Computed values

- reaction Rh(hfac)(CO)2(g) + 4 O3(g) + 1/2 H2(g) → Rh(s) + CF3CHO(g) + CF2O(g) + 2 CO2(g) + 2 CO(g) + 4 O2(g) + HF(g), hfac: hexafluoroacetylacetonate: r2SCAN+rVV10//rev-vdW-DF2 (remark: this method missed its lab check, putting depositions too far uphill) reaction energy (electronic) -13.61 eV, Gibbs free energy change at 200 °C for gaseous reactants and products each at 1 bar -17.78 eV, Gibbs free energy change at 300 °C for gaseous reactants and products each at 1 bar -18.63 eV, Gibbs free energy change at 400 °C for gaseous reactants and products each at 1 bar -19.46 eV
- reaction Ir(EtCp)(cod)(g) + 9/2 H2(g) → Ir(s) + 15/2 C2H4(g), cod: 1,5-cyclooctadiene: r2SCAN+rVV10//rev-vdW-DF2 (remark: this method missed its lab check, putting depositions too far uphill) reaction energy (electronic) 2.34 eV, Gibbs free energy change at 200 °C for gaseous reactants and products each at 1 bar -0.01 eV, Gibbs free energy change at 300 °C for gaseous reactants and products each at 1 bar -0.57 eV, Gibbs free energy change at 400 °C for gaseous reactants and products each at 1 bar -1.10 eV
- the reaction Ru(tmm)(CO)3(g) → Ru(s) + 2 C2H2(g) + 3 CO(g) + H2(g), tmm: trimethylenemethane: r2SCAN+rVV10//rev-vdW-DF2 (remark: this method missed its lab check, putting depositions too far uphill) reaction energy (electronic) 7.49 eV, Gibbs free energy change at 200 °C for gaseous reactants and products each at 1 bar 3.42 eV, Gibbs free energy change at 300 °C for gaseous reactants and products each at 1 bar 2.68 eV, Gibbs free energy change at 400 °C for gaseous reactants and products each at 1 bar 1.94 eV
- the reaction MoH2(EtCp)2(g) + 4 CH3CH2OH(g) → Mo(s) + 4 CH3CHO(g) + 7 C2H4(g): RPBE//rev-vdW-DF2 (remark: this method missed its lab check, putting depositions too far uphill) reaction energy (electronic) 3.94 eV, Gibbs free energy change at 200 °C for gaseous reactants and products each at 1 bar -1.66 eV, Gibbs free energy change at 300 °C for gaseous reactants and products each at 1 bar -2.70 eV, Gibbs free energy change at 400 °C for gaseous reactants and products each at 1 bar -3.72 eV
- the reaction Ni(iPr-amd)2(g) + 2 SiH3CH3(g) → NiSi2(s) + 2 CH3CH(CH3)NCCH2(g) + 2 CH3CN(g) + 2 C2H2(g) + 9 H2(g), iPr-amd: N,N'-diisopropylacetamidinate: RPBE//rev-vdW-DF2 (remark: this method missed its lab check, putting depositions too far uphill) reaction energy (electronic) 9.47 eV, Gibbs free energy change at 200 °C for gaseous reactants and products each at 1 bar -0.42 eV, Gibbs free energy change at 300 °C for gaseous reactants and products each at 1 bar -2.10 eV, Gibbs free energy change at 400 °C for gaseous reactants and products each at 1 bar -3.80 eV
- deposition of one formula unit of solid Ru₂Si₃ from the gaseous precursors 2 RuH₂(PF₃)₄ + 9 SiH₂Cl₂ with 6 SiHCl₃ + 8 PF₃ + 8 H₂ as gaseous by-products: r2SCAN+rVV10//rev-vdW-DF2 (remark: this method missed its lab check, putting depositions too far uphill) reaction energy (electronic) 2.45 eV, Gibbs free energy change at 200 °C for gaseous reactants and products each at 1 bar -5.10 eV, Gibbs free energy change at 300 °C for gaseous reactants and products each at 1 bar -6.50 eV, Gibbs free energy change at 400 °C for gaseous reactants and products each at 1 bar -7.89 eV
- the reaction 3 AlH(CH3)2(g) + CoCl2(g) → CoAl(s) + 2 AlH(CH3)Cl(g) + 1/2 H2(g) + 4 CH3(g): optB88-vdW//rev-vdW-DF2 (remark: this method missed its lab check, putting depositions too far uphill) reaction energy (electronic) 1.83 eV, Gibbs free energy change at 200 °C for gaseous reactants and products each at 1 bar 0.27 eV, Gibbs free energy change at 300 °C for gaseous reactants and products each at 1 bar 0.01 eV, Gibbs free energy change at 400 °C for gaseous reactants and products each at 1 bar -0.25 eV
- reaction TiBr4(g) + 13/3 Al(CH3)3(g) + 13/2 H2(g) → Al3Ti(s) + 4/3 AlBr3(g) + 13 CH4(g): r2SCAN+rVV10//rev-vdW-DF2 (remark: this method missed its lab check, putting depositions too far uphill) reaction energy (electronic) -10.21 eV, Gibbs free energy change at 200 °C for gaseous reactants and products each at 1 bar -9.33 eV, Gibbs free energy change at 300 °C for gaseous reactants and products each at 1 bar -9.37 eV, Gibbs free energy change at 400 °C for gaseous reactants and products each at 1 bar -9.36 eV
- reaction 3 Ir(s) + SiH4(g) → Ir3Si(s) + 2 H2(g): r2SCAN+rVV10//rev-vdW-DF2 (remark: not checked against measurements) reaction energy (electronic) -1.76 eV, Gibbs free energy change at 200 °C for gaseous reactants and products each at 1 bar -2.28 eV, Gibbs free energy change at 300 °C for gaseous reactants and products each at 1 bar -2.37 eV, Gibbs free energy change at 400 °C for gaseous reactants and products each at 1 bar -2.47 eV
- the reaction Co(EtCp)2(g) + 2 SiH2I2(g) → CoSi2(s) + 2 cyclo[C(CHCH3)CHCHCHCH](g) + H2(g) + 4 HI(g): rev-vdW-DF2 (remark: this method missed its lab check, putting depositions too far uphill) reaction energy (electronic) 2.90 eV, Gibbs free energy change at 200 °C for gaseous reactants and products each at 1 bar -0.09 eV, Gibbs free energy change at 300 °C for gaseous reactants and products each at 1 bar -0.61 eV, Gibbs free energy change at 400 °C for gaseous reactants and products each at 1 bar -1.14 eV
- reaction TiCpCl3(g) + 21/2 SiH2Cl2(g) → TiSi2(s) + CpH(g) + 7 SiHCl3(g) + 3/2 SiCl2(g) + 13/2 H2(g): optB88-vdW//rev-vdW-DF2 (remark: this method missed its lab check, putting depositions too far uphill) reaction energy (electronic) 2.81 eV, Gibbs free energy change at 200 °C for gaseous reactants and products each at 1 bar 0.38 eV, Gibbs free energy change at 300 °C for gaseous reactants and products each at 1 bar -0.06 eV, Gibbs free energy change at 400 °C for gaseous reactants and products each at 1 bar -0.50 eV
- reaction Rh(hfac)(CO)2(g) → Rh(s) + 15/4 C(s) + 5/4 CF4(g) + 2 CO2(g) + HF(g), hfac: hexafluoroacetylacetonate: r2SCAN+rVV10//rev-vdW-DF2 (remark: this method missed its lab check, putting depositions too far uphill) reaction energy (electronic) -3.26 eV, Gibbs free energy change at 200 °C for gaseous reactants and products each at 1 bar -5.31 eV, Gibbs free energy change at 300 °C for gaseous reactants and products each at 1 bar -5.71 eV, Gibbs free energy change at 400 °C for gaseous reactants and products each at 1 bar -6.10 eV
- the reaction Sc(acac)3(g) + 6 Al(C2H5)3(g) → Al3Sc(s) + 3 Al(C2H5)2(acac)(g) + 12 C2H4(g) + 6 H2(g), acac: acetylacetonate: optB88-vdW//rev-vdW-DF2 (remark: this method missed its lab check, putting depositions too far uphill) reaction energy (electronic) 8.75 eV, Gibbs free energy change at 200 °C for gaseous reactants and products each at 1 bar -1.16 eV, Gibbs free energy change at 300 °C for gaseous reactants and products each at 1 bar -2.88 eV, Gibbs free energy change at 400 °C for gaseous reactants and products each at 1 bar -4.59 eV
- reaction AlCl3(g) → 1/2 [AlCl3]2(g): RPBE//rev-vdW-DF2 (remark: this method missed its lab check, putting depositions too far uphill) reaction energy (electronic) -0.46 eV, Gibbs free energy change at 200 °C for gaseous reactants and products each at 1 bar -0.05 eV, Gibbs free energy change at 300 °C for gaseous reactants and products each at 1 bar 0.03 eV, Gibbs free energy change at 400 °C for gaseous reactants and products each at 1 bar 0.11 eV
- reaction TiCl₄(gas) + 7/6 Al(CH₃)₃(gas) ⟶ TiAl(solid) + 1/6 AlCl₃(gas) + 7/2 CH₃Cl(gas): optB88-vdW//rev-vdW-DF2 (remark: this method missed its lab check, putting depositions too far uphill) reaction energy (electronic) 4.44 eV, Gibbs free energy change at 200 °C for gaseous reactants and products each at 1 bar 3.91 eV, Gibbs free energy change at 300 °C for gaseous reactants and products each at 1 bar 3.79 eV, Gibbs free energy change at 400 °C for gaseous reactants and products each at 1 bar 3.68 eV
- reaction IrH(PF3)4(g) + 1/2 Si2Cl6(g) + H2(g) → IrSi(s) + 4 PF3(g) + 3 HCl(g): rev-vdW-DF2 (remark: this method missed its lab check, putting depositions too far uphill) reaction energy (electronic) 2.85 eV, Gibbs free energy change at 200 °C for gaseous reactants and products each at 1 bar -0.78 eV, Gibbs free energy change at 300 °C for gaseous reactants and products each at 1 bar -1.47 eV, Gibbs free energy change at 400 °C for gaseous reactants and products each at 1 bar -2.15 eV
- reaction 2 RhAl(s) + RhF6(g) → 2 AlF3(s) + 3 Rh(s): r2SCAN+rVV10//rev-vdW-DF2 (remark: this method missed its lab check, putting depositions too far uphill) reaction energy (electronic) -17.10 eV, Gibbs free energy change at 200 °C for gaseous reactants and products each at 1 bar -15.91 eV, Gibbs free energy change at 300 °C for gaseous reactants and products each at 1 bar -15.68 eV, Gibbs free energy change at 400 °C for gaseous reactants and products each at 1 bar -15.45 eV
- reaction 2 CoH(PF3)4(g) + 9 Al(CH3)3(g) + 7/2 H2(g) → Co2Al9(s) + 8 PF3(g) + 18 CH3(g) + 9 CH4(g): RPBE//rev-vdW-DF2 (remark: this method missed its lab check, putting depositions too far uphill) reaction energy (electronic) 23.20 eV, Gibbs free energy change at 200 °C for gaseous reactants and products each at 1 bar 9.30 eV, Gibbs free energy change at 300 °C for gaseous reactants and products each at 1 bar 6.68 eV, Gibbs free energy change at 400 °C for gaseous reactants and products each at 1 bar 4.13 eV